DFT results

1. FeCo2 (0001) (P-3m1), 18.2 Å slab: PBE work function 4.85 eV
2. 1T-titanium diselenide (P-3m1), nanosheet, 3 monolayers: r²SCAN+D3(BJ)-ATM work function 5.51 eV